At the r2SCAN+rVV10 level, Sr2Pd2Bi in C2/c shows an average interband ε₂ between 800 and 2500 nm of 22. According to r2SCAN meta-GGA, orthorhombic TiV5W6 in Immm has an average interband ε₂ between 800 and 2500 nm of 24. At the r2SCAN meta-GGA level, Cr2Ni5Rh in Immm shows an average interband ε₂ between 800 and 2500 nm of 51. According to r2SCAN meta-GGA, monoclinic Ge2RhZr2 in C2/m has an average interband ε₂ between 800 and 2500 nm of 27. At the r2SCAN meta-GGA level, orthorhombic Ag3Zn2 in Immm shows an average interband ε₂ between 800 and 2500 nm of 19. At the r2SCAN meta-GGA level, rhombohedral As2HfLa in R-3m shows an average interband ε₂ between 800 and 2500 nm of 7.8. At the r2SCAN meta-GGA level, monoclinic C4OsSc3 in C2/m shows an average interband ε₂ between 800 and 2500 nm of 12. At the r2SCAN meta-GGA level, tetragonal Al4Au3InLa2 in P-4m2 shows an average interband ε₂ between 800 and 2500 nm of 25. According to r2SCAN meta-GGA, orthorhombic GaGe3Hf2 in Amm2 has an average interband ε₂ between 800 and 2500 nm of 29. According to r2SCAN meta-GGA, Au8Al2Bi in C2/m has an average interband ε₂ between 800 and 2500 nm of 67. According to r2SCAN meta-GGA, orthorhombic B4Co5Mg2 in Fmmm has an average interband ε₂ between 800 and 2500 nm of 31. According to r2SCAN meta-GGA, orthorhombic CoCr2Ni in Pmmm has an average interband ε₂ between 800 and 2500 nm of 46. At the r2SCAN meta-GGA level, tetragonal GaMnTi2 in P4/mmm shows an average interband ε₂ between 800 and 2500 nm of 25. According to r2SCAN meta-GGA, tetragonal CoLa2RuSi2 in P-4m2 has an average interband ε₂ between 800 and 2500 nm of 27. At the r2SCAN meta-GGA level, Zr4CuInN2 in P-6m2 shows an average interband ε₂ between 800 and 2500 nm of 34. At the r2SCAN meta-GGA level, hexagonal BCo3FeLa in P6/mmm shows an average interband ε₂ between 800 and 2500 nm of 36. At the r2SCAN meta-GGA level, monoclinic InPd5 in C2/m shows an average interband ε₂ between 800 and 2500 nm of 43. According to r2SCAN meta-GGA, Pd7SnAs2 in I4/mmm has an average interband ε₂ between 800 and 2500 nm of 39. At the r2SCAN meta-GGA level, trigonal Hf2Ru3Zr in P-3m1 shows an average interband ε₂ between 800 and 2500 nm of 27. At the r2SCAN meta-GGA level, tetragonal Cr4FeV5 in P4/mmm shows an average interband ε₂ between 800 and 2500 nm of 27. According to r2SCAN meta-GGA, rhombohedral MgSSc2 in R-3m has an average interband ε₂ between 800 and 2500 nm of 31. According to r2SCAN meta-GGA, Hf2Ni2Ag in P4/mbm has an average interband ε₂ between 800 and 2500 nm of 35. At the r2SCAN meta-GGA level, hexagonal AlBNi3 in P6_3/mmc shows an average interband ε₂ between 800 and 2500 nm of 34. At the r2SCAN meta-GGA level, BaSrAuZn in F-43m shows an average interband ε₂ between 800 and 2500 nm of 21. According to r2SCAN meta-GGA, MgAgAu4Zn2 in R-3m has an average interband ε₂ between 800 and 2500 nm of 27. At the r2SCAN meta-GGA level, monoclinic Ca3Cu2Ge4 in C2/m shows an average interband ε₂ between 800 and 2500 nm of 18. According to r2SCAN meta-GGA, tetragonal OOsPY in P4/nmm has an average interband ε₂ between 800 and 2500 nm of 3.5. At the r2SCAN meta-GGA level, orthorhombic CaCuSi2 in Cmcm shows an average interband ε₂ between 800 and 2500 nm of 14. At the r2SCAN meta-GGA level, tetragonal GaPd7Te2 in I4/mmm shows an average interband ε₂ between 800 and 2500 nm of 45. At the r2SCAN meta-GGA level, monoclinic B2Ni2Sc in C2/c shows an average interband ε₂ between 800 and 2500 nm of 29. According to r2SCAN meta-GGA, tetragonal FeGeNU in P4/nmm has an average interband ε₂ between 800 and 2500 nm of 28. According to r2SCAN+rVV10, PtAgBi6 in R-3 has an average interband ε₂ between 800 and 2500 nm of 79.